First-principles data

1. scandium vanadate in P2/c, no. 13, uniaxial strain ∥ [010]: -0.8%: DFT-r2SCAN lowest optical phonon at the zone centre (negative if imaginary) 84.45 cm⁻¹, mean electronic relative permittivity 6.045, long-wavelength refractive index (mean over directions) 2.459
2. SrLaAuSTe2 in Cmcm, +1.6% biaxial strain in the (001) plane, other dimensions held: DFT-r2SCAN lowest optical phonon at the zone centre (negative if imaginary) -39.59 cm⁻¹
3. Hf3 In1 Ti1 in Imm2, no. 44, +3% strain along [100], no Poisson relaxation: DFT-r2SCAN lowest optical phonon at the zone centre (negative if imaginary) 50.82 cm⁻¹
4. Li3 Tl1 in Fm-3m, no. 225: rVV10 lowest optical phonon at the zone centre (negative if imaginary) 177.3 cm⁻¹
5. Mg1 S2 Se1 Zn2 in P3m1, no. 156: PET-MAD-S 1.6 (machine-learned potential) lowest optical phonon at the zone centre (negative if imaginary) 58.29 cm⁻¹
6. Al3 Fe4 in I4/mmm, no. 139: DFT-r2SCAN lowest optical phonon at the zone centre (negative if imaginary) 136.9 cm⁻¹
7. ordered Sn0.125Ge0.125Si0.75 in Pm, no. 6, shear strain of +1.5% between the [100] and [001] directions: GFN1-xTB (tight binding) lowest optical phonon at the zone centre (negative if imaginary) 39.80 cm⁻¹
8. Au1 Mo1 Nb2 in Fm-3m, no. 225: DFT-HSE06 lowest optical phonon at the zone centre (negative if imaginary) 124.7 cm⁻¹
9. Ca1 S3 Sn1 in Pnma, no. 62: DFT-PBEsol lowest optical phonon at the zone centre (negative if imaginary) -54.82 cm⁻¹
10. Ag2 Ge1 Hg1 S1 Se3 in Cm, no. 8, +0.5% (001) biaxial strain: DFT-PBEsol lowest optical phonon at the zone centre (negative if imaginary) 20.45 cm⁻¹
11. Ag2 As1 Cu1 Te4 in I-4, no. 82, +2% (110) biaxial strain: DFT-PBEsol lowest optical phonon at the zone centre (negative if imaginary) 30.50 cm⁻¹
12. Ir1 Ni1 W2 in Pmmm, no. 47: DFT-PBEsol lowest optical phonon at the zone centre (negative if imaginary) 94.39 cm⁻¹, electron-phonon coupling constant λ 0.409, electrons' mean free path at 300 K 7.550 nm
13. ordered CdSe0.2Te0.8 in R3m, no. 160: Stillinger-Weber (force field) lowest optical phonon at the zone centre (negative if imaginary) 31.01 cm⁻¹
14. Au1 Lu1 O1 Se1 in Cmme, no. 67: DFT-r2SCAN lowest optical phonon at the zone centre (negative if imaginary) 26.82 cm⁻¹
15. C1 Hf3 N3 Zr1 in Pm-3m, no. 221, -0.8% (110) biaxial strain: DFT-PBEsol lowest optical phonon at the zone centre (negative if imaginary) 153.1 cm⁻¹
16. La3Mg2Ga in P-3m1: DFT-PBEsol lowest optical phonon at the zone centre (negative if imaginary) 53.12 cm⁻¹
17. Al4 Bi1 In2 P5 in P3m1, no. 156: PET-OMAD-S (machine-learned potential) lowest optical phonon at the zone centre (negative if imaginary) 28.19 cm⁻¹
18. Mg2BrI3 in Pm, +1.5% uniaxial strain along [010]: rVV10 lowest optical phonon at the zone centre (negative if imaginary) 59.62 cm⁻¹
19. ordered Hg0.25Cd0.75S in P-4m2, no. 115: DFT-PBEsol lowest optical phonon at the zone centre (negative if imaginary) 30.30 cm⁻¹, mean lattice thermal conductivity at 300 K 2.567 W/(m K), lattice thermal conductivity across the c axis at 300 K 3.039 W/(m K), lattice thermal conductivity along the c axis at 300 K 1.624 W/(m K), mean lattice thermal conductivity at 300 K with a single isotope of each element 2.618 W/(m K)
20. Ba3LaO4 in I4/mmm: MACE-MPA-0 (machine-learned potential) lowest optical phonon at the zone centre (negative if imaginary) -163.4 cm⁻¹
21. N1 Sc1 Sn1 Zr1 in P-3m1, no. 164: PET-OMAD-S (machine-learned potential) lowest optical phonon at the zone centre (negative if imaginary) 59.43 cm⁻¹
22. Zn2Cd3SSe4 in Imm2, -0.75% biaxial strain in the (001) plane: DFT-PBEsol lowest optical phonon at the zone centre (negative if imaginary) 35.81 cm⁻¹
23. BaP in Immm: DFT-PBEsol lowest optical phonon at the zone centre (negative if imaginary) 51.74 cm⁻¹, mean lattice thermal conductivity at 300 K 3.274 W/(m K), mean lattice thermal conductivity at 300 K with a single isotope of each element 3.281 W/(m K)
24. Mo1 O5 Zn2 in C2, no. 5, at 6 GPa: PET-OMAD-S (machine-learned potential) lowest optical phonon at the zone centre (negative if imaginary) 120.2 cm⁻¹